DFT results

Q: What does r2SCAN+U give for tundrite Na2Ce2TiSiO6(CO3)2?
A: The E_above_hull is 0.0 meV per atom and the density is 4.23 g cm⁻³.

Task: estimate the DFT-HSE06 result for BaMo6O10 [Pnma, #62].
Answer: calculated VBM–CBM gap 0.81 eV

Task: estimate the DFT-HSE06 result for UPu2N4 [Pbam, #55].
Answer: calculated VBM–CBM gap 0.92 eV

Task: estimate the r2SCAN+rVV10 result for Fr3SbH2 [P-1].
Answer: E_above_hull 7 meV per atom, density 5.65 g cm⁻³ and E_form (SOC) -0.339 eV per atom

Task: estimate the DFT-r2SCAN result for Ba2In2O5 [C2/m, #12].
Answer: shortest In–O distance 2.04 angstrom and shortest Ba–O distance 2.59 angstrom

Q: What does DFT-r2SCAN give for TaPt3 [P63/mmc]?
A: The Fermi-level density of states g(EF) in the presence of SOC is 0.45 per eV per atom and the cohesion energy calculated with SO coupling is 6.46 eV per atom.

Q: What does DFT-r2SCAN give for CaPd4Zn2Ga [R-3m]?
A: The worst-axis ρ0λ is 17.3 ×10⁻¹⁶ Ω m².

Task: estimate the DFT-r2SCAN result for Y3Mg3IrPdCu [P-6, #174].
Answer: V/N 21.1 Å³ per atom